Crystal  Space group  Method  Result
TaVMn  Imma  DFT (r2SCAN)  formation energy from the elements -0.2 eV per atom
Co<sub>3</sub>Fe<sub>13</sub>  No. 123  DFT (r2SCAN)  bulk modulus K 192 GPa